First-principles data

| crystal | symmetry | case | functional | remark | result |
|---|---|---|---|---|---|
| amorphous InGaZnO4 | - | Zn atom (bonded to 4 O at 1.89 to 2.07 Å), defect-free, quenched sample 4 | r2SCAN | such values missed their lab check; a learned potential made the glass | C_Q (e²qQ/h) of ⁶⁷Zn -19.4 MHz; η (EFG) 0.43 |
| amorphous oxide of Ga and Zn in the atomic ratio 1:1 | - | O atom (bonded to 2 Ga and 1 Zn; 2.71 Å from the defect) at interstitial H (charge -1; as H on metal; nearest metals Zn at 1.7 Å, Zn at 1.9 Å, Ga at 2.4 Å, Ga at 3.2 Å and Zn at 3.3 Å) | LAK on r2SCAN geometries | such values missed their lab check; a learned potential made the glass; usually not the lowest form at this charge | nuclear quadrupole coupling constant C_Q of ¹⁷O 4.94 MHz |
| Si(100)-(2×1):H surface (one H per dimer atom) after substitution of Br for H at 1.7 sites/nm² | - | recoil ejection of Br from the surface, PKA: outermost Br with 1 Br–Si bond to the surface, direction: outward normal, cell: 1.18 nm², temperature: 0 K | HSE06 on r2SCAN geometries | the same calculation in r2SCAN missed its lab check on differences between elements' cohesive energies | unrelaxed removal energy of neutral Br (all atoms fixed) 3.62 eV |
| bond scission of adsorbed HCOOH that gives HCOO* and H* on copper (111) | - | - | harmonic transition-state theory on optB88-vdW//rev-vdW-DF2 | the same calculation in rev-vdW-DF2 missed its lab check on barriers | log10 kf(200 °C) in s⁻¹ 8.0; log10 kf(300 °C) in s⁻¹ 8.9; log10 kf(400 °C) in s⁻¹ 9.5; 300 °C reverse rate constant per site at unit coverages, log10(k/s⁻¹) 5.5; log₁₀ of the surface reaction probability per collision from the gas phase at 300 °C -3.3 |
| Pt2Si (diplatinum silicide) | I4/mmm, no. 139 | (2 1 3) facet, outer planes as cut: Si/Pt/Pt/Si at depths of 0.0/0.3/1.0/1.3 Å, axes: 4.0 × 4.0 × 6.0 Å | RPBE//rev-vdW-DF2 | not checked against measurements | specific surface energy (at mid-range chemical potentials) 1.35 J m⁻² |
| gaseous Hf(MeCp)⁻ | - | anion of: (methylcyclopentadienyl)hafnium | ωB97M-V//ωB97X-D3(BJ) | a ground state's spin is unsure; more diffuse functions might bind the anion more | multiplicity of the electronic ground state 3 |
| NH3 on clean Ru(0001) | - | intact molecule, surface coverage 0.99 nm^-2 | rev-vdW-DF2 | the same calculation in r2SCAN+rVV10 missed its lab check | adsorption energy E_ads (negative = exothermic) -1.19 eV |
| a-SiO2 functionalized with OH at 4.1 groups/nm² | - | C atom (in C3H10N, which has no bond to the surface; bonded to 3 H and N; one of 3 alike) of reacted NMe3 (turned into C3H10N (with H from the slab, with no bond to the surface)), coverage = 0.69/nm2 | r2SCAN+rVV10 | one small patch, and a learned potential made the glass; the surface is metastable, as it has a lower form; other products may be lower | interatomic distance between bonded C and H atoms 1.09 Å; interatomic distance between bonded C and N atoms 1.48 Å; vertical offset Δz from the highest non-H atom of the pre-adsorption surface 0.6 Å |
| two-atom system of uncharged Fe and Hf in free space | - | lowest state found, E(AB) − E(A) − E(B) | scalar-relativistic PBE0 | not checked against measurements | interatomic potential at 0.7 Å 662.2 eV; interatomic potential at 0.8 Å 364.1 eV; interatomic potential at 0.9 Å 205.3 eV |
| clean Mo(110) | - | reaction MoCp2H2 → C10H11Mo* + H* (by C-H scission; MoCp2H2 = bis(cyclopentadienyl)dihydridomolybdenum) at a full inhibitor layer of acetylacetone (enol) (bound by Hacac → C5H7O2* + ½ H2; 3.3 per nm²), less one molecule per cell,, in-plane cell area 1.54 nm², pressure of the gas 10 Pa | transition-state theory on optB88-vdW//r2SCAN+rVV10 | not checked against measurements; assumes that the H is carried off; the top may be a constrained point on the way into the layer; with estimated vibrations | log10 of the site-normalised net rate (s⁻¹) at 150 °C, parallel reactions not considered -14.2; log10 of the site-normalised net rate (s⁻¹) at 250 °C, parallel reactions not considered -11.8; log10 of the site-normalised net rate (s⁻¹) at 350 °C, parallel reactions not considered -10.1 |
| gas-phase reaction Hf(SiH3)Cl3 → HfCl3 + SiH3 | - | - | a collision-limit estimate on r2SCAN-D4//PBE0-D3(BJ) | not checked against measurements | log10 of the upper-bound first-order rate constant (s⁻¹) in the high-pressure limit at 200 °C -8.5; log10 of the upper-bound first-order rate constant (s⁻¹) in the high-pressure limit at 300 °C -3.9; log10 of the upper-bound first-order rate constant (s⁻¹) in the high-pressure limit at 400 °C -0.7 |
| cubic boron arsenide | - | - | r2SCAN + Boltzmann transport (3- and 4-phonon and isotope scattering) | only informally compared with measurements | 300 K lattice thermal conductivity with phonon MFPs boundary-limited to 20 nm 24.7 W m-1 K-1; 300 K lattice thermal conductivity with phonon MFPs boundary-limited to 100 nm 111 W m-1 K-1; 300 K lattice thermal conductivity with phonon MFPs boundary-limited to 1000 nm 616 W m-1 K-1 |